Calculated properties

## Fe2SbAsS2 in P-1
MACE-MPA-0 (machine-learned potential) results
Voigt–Reuss–Hill shear modulus: 88.80 GPa
Young's modulus E in the Hill approximation: 215.8 GPa
Poisson's ratio (Hill): 0.215
isotropic aggregate VP: 6.059 km s⁻¹
polycrystalline transverse sound velocity: 3.650 km s⁻¹
ΘD (elastic): 482.3 K

## LiIrGa2 in I4/mmm, neutral Ir vacancy, under +1.5% of biaxial strain in the (001) plane, 32-atom cell
PBEsol results
mean outward relaxation of the nearest neighbours around the defect: 0.018 Å
largest displacement of a host atom: 0.041 Å

## WC-type vanadium nitride
SevenNet-l3i5 (machine-learned potential) results
ΔEf: -1.20 eV atom⁻¹
observed: VN (Fm-3m): formation enthalpy -217.2 kJ/mol (298 K)

## TiS in P-6m2, (11-20) surface, 8.1 Å film
PBEsol results
E_vac − EF: 3.68 eV

## ordered Mg0.5Hg0.5S in R3m, N at the S position (next to 1 Hg and 3 Mg), 25% nitrogen-substituted, +1.5% equibiaxial strain in (0001) ∥ cubic {111}
HSE06@PBE results
remark: doubtful: differences from other cells or methods may come from unequal k-meshes, smearings or other settings
highest spin moment of any atom: 0.296 μB

## ZnCd2Hg3S3Te3 in Cm, (010) facet, 13.0 Å thick
r²SCAN results
mean nearest-neighbor separation: 2.517 Å
vertical distance between the film's topmost and bottommost nuclei: 11.54 Å
minimum nearest-neighbour distance: 2.344 Å

## GeSi2N4 in Pm
PBEsol results
cell length a: 7.758 Å
b-axis lattice constant: 2.967 Å
unit-cell parameter c: 7.766 Å
theoretical density: 3.957 g/cc
mean nearest-neighbor separation: 1.754 Å
β (conventional cell): 119.8 °

## wurtzite zinc sulphide in P63mc, (10-10) facet, 6.6 Å thick
WC results
E_vac − E_VBM: 6.00 eV
observed: ZnS (phase not stated): ionisation energy 7.5 eV

## SiCO4 in P21
HSE06 results
calculated max. energy gap near EF: 8.438 eV
calculated E_LUMO − E_HOMO: 8.438 eV

## VWMoSi6 in Fmm2
SevenNet-l3i5 (machine-learned potential) results
ΔEf: -0.43 eV atom⁻¹

## CsBaI3 in Pnma, (001) surface, 10.1 Å film
HSE06@PBE results
calculated band-gap energy: 4.66 eV

## La2ScInO6 in P21/c
HSE06 results
calculated band-gap energy: 5.99 eV

## TiMo in Cmmm, (010) surface, 4.7 Å film
r²SCAN+SOC results
electronic density of states near the Fermi level (within about 0.2 eV): 1.159 states/eV per atom

## NaAgSc2Te4 in P4/mmm
PET-MAD-S 1.6 (machine-learned potential) results
ΔEf: -1.02 eV atom⁻¹

## RuCoNi in P21/m, (010) surface, 5.1 Å film
vdW-DF results
magnetization M: 0.68 μ_B/atom

## ordered W0.5Mo0.5N in P3m1
PET-OMAD-S (machine-learned potential) results
lowest zone-centre optic mode frequency (negative when imaginary): 85.13 cm-1

## ordered W0.75Mo0.25Se2 in Pmm2, Cl at the Se position (site 2 of 4), substituted fraction x = 1/16
optB88-vdW results
calculated E_LUMO − E_HOMO: 0.000 eV

## CoNiGe2 in Pmc21, Li substituting for Co, 25% Li
LDA results
cell length a: 3.279 Å
b-axis lattice constant: 5.797 Å
unit-cell parameter c: 5.354 Å
mean distance between the dopant and its 10 nearest neighbours: 2.553 Å
volume change per atom: 1.381 %

## cubic zirconium nitride, (001) facet, 11.4 Å thick
optB86b-vdW results
E_vac − EF: 2.59 eV
observed: ZrN (Fm-3m): work function 3.9 eV

## CoRu2Ni2Si10 in Imm2
PBE results
average nearest-neighbor distance around Ru (CN = 8): 2.446 Å

## SnPb2Se2Te in Immm, (100) facet, 6.5 Å thick
r²SCAN results
remark: doubtful: it includes the strain energy of another functional's geometry
surface energy σ: 0.44 J/m^2

## AuInGa in F-43m, Pb at the In position, substituted fraction x = 1/8
PBE results
remark: doubtful: it includes the strain energy of another functional's geometry
ΔE_sub: 0.47 eV

## ordered Hf0.5Ti0.5Si2 in Amm2, (010) facet, 3.6 Å thick
PBE results
mean nearest-neighbor separation: 2.435 Å
vertical distance between the film's topmost and bottommost nuclei: 4.652 Å
minimum nearest-neighbour distance: 2.345 Å

## zinc telluride (ZnTe), neutral H at an interstitial site, supercell of 32 atoms, under tellurium-rich conditions
RPBE results
remark: doubtful: it includes the strain energy of another functional's geometry
E_form: 2.23 eV

## ordered In0.5Ga0.5N in P3m1, neutral In vacancy (site 1 of 3), 36 atoms per supercell, pure elements as reference
LDA results
remark: doubtful: it includes the strain energy of another functional's geometry
E_form: 6.90 eV

## β-tin-type InSb in I-4m2, (100) surface, 14.5 Å film
PBE results
electronic density of states near the Fermi level (within about 0.2 eV): 0.476 states/eV per atom

## AlInGaPSb2 in C2221
PBEsol results
isotropic aggregate VP: 4.460 km s⁻¹
polycrystalline transverse sound velocity: 2.492 km s⁻¹
ΘD (elastic): 273.8 K

## ordered Si0.5Ge0.5 in P3m1, (11-20) facet, 5.9 Å thick hydrogen-passivated film
LDA results
EA: 3.35 eV

## NiAs-type CrSb in P63/mmc, (11-20) surface, 7.9 Å film
PBEsol results
mean nearest-neighbor separation: 2.652 Å
vertical distance between the film's topmost and bottommost nuclei: 6.114 Å
minimum nearest-neighbour distance: 2.649 Å

## Ba2LaCu2TaO8 in P4/mmm
PBEsol results
electronic density of states near the Fermi level (within about 0.4 eV): 0.158 states/eV per atom

## tetragonal zirconium trialuminide, neutral Al vacancy (site 2 of 3), supercell of 40 atoms, under aluminum-rich conditions
LDA results
remark: doubtful: it includes the strain energy of another functional's geometry
E_form: 2.48 eV

## gamma-Nb4N3 in I4/mmm, (100) facet, 8.7 Å thick
PBEsol results
surface energy σ: 1.87 J/m^2